Calculated properties

With r2SCAN, we obtain for an O atom (bonded to 2 Ga and 1 Zn; 3.09 Å from the defect) at interstitial H (charge +1; as a hydroxyl; nearest metals Ga at 2.5 Å, Zn at 2.5 Å, Zn at 2.8 Å, Ga at 3.0 Å and Zn at 3.3 Å) in amorphous Ga-Zn-O with Ga:Zn = 1:2 (remark: not checked against measurements; a learned potential made the glass; includes a lasting rearrangement of the glass; without the cell's charged background, about 0.2 eV higher per unit of positive charge; with the core hole its sign may differ) an initial-state O 1s core-level shift (CLS) from the mean O binding energy in the defect-free film of 0.42 eV and an initial-state O 1s core-level shift (CLS) from the same atom's binding energy in the pristine structure of 0.06 eV.
With r2SCAN, we obtain for an O atom (bonded to 1 In and 3 Zn; 2.61 Å from the defect) at an O vacancy (charge 0; the missing O was bonded to 1 Ga and 3 Zn; nearest metals Zn at 1.4 Å, Ga at 1.6 Å, Zn at 2.4 Å, Zn at 2.6 Å and Zn at 3.3 Å) in amorphous In-Ga-Zn oxide (In:Ga:Zn = 1:3:6) (remark: not checked against measurements; a learned potential made the glass; includes a lasting rearrangement of the glass; with the core hole its sign may differ) an initial-state O 1s core-level shift (CLS) from the mean O binding energy in the defect-free film of -0.07 eV and an initial-state O 1s core-level shift (CLS) from the same atom's binding energy in the pristine structure of 0.26 eV.
With r2SCAN, we obtain for an O atom (bonded to 4 In; to 3 In without the defect; 3.88 Å from the defect) at an O vacancy (charge +2; the missing O was bonded to 3 In and 1 Zn; nearest metals Zn at 2.1 Å, In at 2.4 Å, In at 2.5 Å, In at 3.0 Å and Zn at 3.7 Å) in amorphous In-Zn-O with In:Zn = 2:1 (remark: not checked against measurements; a learned potential made the glass; includes a lasting rearrangement of the glass; without the cell's charged background, about 0.2 eV higher per unit of positive charge; with the core hole its sign may differ) an initial-state O 1s core-level shift (CLS) from the mean O binding energy in the defect-free film of -0.28 eV and an initial-state O 1s core-level shift (CLS) from the same atom's binding energy in the pristine structure of -0.04 eV.
With r2SCAN, we obtain for an O atom (bonded to 2 Ga and 1 Zn; 3.52 Å from the defect) at an O vacancy (charge +2; the missing O was bonded to 3 Ga; nearest metals Ga at 2.7 Å, Ga at 2.7 Å, Ga at 3.3 Å, Zn at 3.3 Å and Ga at 3.3 Å) in amorphous Ga-Zn-O with Ga:Zn = 2:1 (remark: not checked against measurements; a learned potential made the glass; without the cell's charged background, about 0.2 eV higher per unit of positive charge; with the core hole its sign may differ) an initial-state O 1s core-level shift (CLS) from the mean O binding energy in the defect-free film of -0.26 eV and an initial-state O 1s core-level shift (CLS) from the same atom's binding energy in the pristine structure of -0.10 eV.
Calculations on an O atom (bonded to 2 In and 1 Ga; 3.37 Å from the defect) at an O vacancy with one H 2.1 Å away (charge -1; as H on metal; the missing O was bonded to 3 In; the metals nearest to the vacant site are In at 1.8 Å, In at 2.1 Å, In at 2.5 Å, In at 3.7 Å and In at 3.7 Å) in In-Ga-Zn oxide (amorphous, 3:1:2 metal atomic ratio) with r2SCAN (remark: not checked against measurements; a learned potential made the glass; the structure isn't a minimum in HSE06; it may ionize in a larger cell; metals trap two of the electrons, and in HSE06 such forms are almost never as stable as charge +1; without the cell's charged background, about 0.2 eV higher per unit of positive charge; with the core hole its sign may differ) yield an initial-state O 1s core-level shift (CLS) from the mean O binding energy in the defect-free film of 0.21 eV and an initial-state O 1s core-level shift (CLS) from the same atom's binding energy in the pristine structure of 0.27 eV.
Calculations on an O atom (bonded to 1 In, 1 Ga and 1 Zn; 3.37 Å from the defect) at an O vacancy (charge +2; the missing O was bonded to 2 In and 1 Ga; nearest metals In at 2.0 Å, Ga at 2.1 Å, Ga at 2.5 Å, In at 2.7 Å and Ga at 3.3 Å) in amorphous InGaZnO4 (cooled at 3 K/ps) with r2SCAN (remark: not checked against measurements; a learned potential made the glass; without the cell's charged background, about 0.2 eV higher per unit of positive charge; with the core hole its sign may differ) yield an initial-state O 1s core-level shift (CLS) from the mean O binding energy in the defect-free film of -0.35 eV and an initial-state O 1s core-level shift (CLS) from the same atom's binding energy in the pristine structure of -0.06 eV.
Calculations on an O atom (bonded to 3 In and 1 Zn; 3.78 Å from the defect) at an O vacancy with one H 3.7 Å away (charge +1; as H on metal; the missing O was bonded to 3 In and 1 Zn; the metals nearest to the vacant site are Zn at 1.6 Å, In at 2.1 Å, In at 2.6 Å, Zn at 3.0 Å and In at 3.0 Å) in In-Ga-Zn oxide (amorphous, 5:1:3 metal atomic ratio) with r2SCAN (remark: not checked against measurements; a learned potential made the glass; without the cell's charged background, about 0.2 eV higher per unit of positive charge; with the core hole its sign may differ) yield an initial-state O 1s core-level shift (CLS) from the mean O binding energy in the defect-free film of 0.46 eV and an initial-state O 1s core-level shift (CLS) from the same atom's binding energy in the pristine structure of 0.04 eV.
With r2SCAN, we obtain for an O atom (bonded to 1 Ga and 3 Zn; 3.77 Å from the defect) at interstitial H (charge -1; as H on metal; nearest metals Zn at 1.5 Å, Zn at 2.0 Å, Zn at 2.7 Å, Zn at 2.8 Å and Zn at 3.0 Å) in amorphous Ga-Zn-O with Ga:Zn = 1:5 (remark: not checked against measurements; a learned potential made the glass; usually not the lowest form at this charge; without the cell's charged background, about 0.2 eV higher per unit of positive charge; with the core hole its sign may differ) an initial-state O 1s core-level shift (CLS) from the mean O binding energy in the defect-free film of 0.33 eV and an initial-state O 1s core-level shift (CLS) from the same atom's binding energy in the pristine structure of 0.09 eV.
With r2SCAN, we obtain for an O atom (bonded to 3 In; 3.44 Å from the defect) at an O vacancy (charge 0; the missing O was bonded to 3 In; nearest metals In at 2.3 Å, In at 2.3 Å, In at 2.4 Å, In at 2.8 Å and In at 3.2 Å) in amorphous In-Zn-O with In:Zn = 5:1 (remark: not checked against measurements; a learned potential made the glass; with the core hole its sign may differ) an initial-state O 1s core-level shift (CLS) from the mean O binding energy in the defect-free film of 0.39 eV and an initial-state O 1s core-level shift (CLS) from the same atom's binding energy in the pristine structure of -0.01 eV.
With r2SCAN, we obtain for an O atom (bonded to 1 In and 3 Zn; 2.78 Å from the defect) at an O vacancy (charge 0; the missing O was bonded to 1 Ga and 2 Zn; nearest metals Zn at 1.6 Å, Ga at 1.6 Å, Zn at 2.1 Å, Zn at 3.3 Å and Ga at 3.3 Å) in In-Ga-Zn oxide (amorphous, 1:1:2 metal atomic ratio) (remark: not checked against measurements; a learned potential made the glass; includes a lasting rearrangement of the glass; with the core hole its sign may differ) an initial-state O 1s core-level shift (CLS) from the mean O binding energy in the defect-free film of 0.12 eV and an initial-state O 1s core-level shift (CLS) from the same atom's binding energy in the pristine structure of 0.19 eV.
With r2SCAN, we obtain for an O atom (bonded to 2 In and 1 Ga; 2.59 Å from the defect) at an O vacancy with one H 4.3 Å away (charge -1; as H on metal; the missing O was bonded to 2 In and 1 Ga; the metals nearest to the vacant site are In at 1.8 Å, In at 2.0 Å, In at 2.2 Å, In at 2.3 Å and In at 3.8 Å) in amorphous In-Ga oxide (In:Ga = 2:1) (remark: not checked against measurements; a learned potential made the glass; it may ionize in a larger cell; metals trap two of the electrons, and in HSE06 such forms are almost never as stable as charge +1; without the cell's charged background, about 0.2 eV higher per unit of positive charge; with the core hole its sign may differ) an initial-state O 1s core-level shift (CLS) from the mean O binding energy in the defect-free film of -0.27 eV and an initial-state O 1s core-level shift (CLS) from the same atom's binding energy in the pristine structure of -0.24 eV.
With r2SCAN, we obtain for an O atom (bonded to 3 Ga; 2.49 Å from the defect) at interstitial H (charge -1; as H on metal; nearest metals Ga at 1.7 Å, In at 2.2 Å, Ga at 2.8 Å, Zn at 2.9 Å and In at 3.0 Å) in In-Ga-Zn oxide (amorphous, 2:3:1 metal atomic ratio) (remark: not checked against measurements; a learned potential made the glass; usually not the lowest form at this charge; includes a lasting rearrangement of the glass; without the cell's charged background, about 0.2 eV higher per unit of positive charge; with the core hole its sign may differ) an initial-state O 1s core-level shift (CLS) from the mean O binding energy in the defect-free film of 0.19 eV and an initial-state O 1s core-level shift (CLS) from the same atom's binding energy in the pristine structure of -0.37 eV.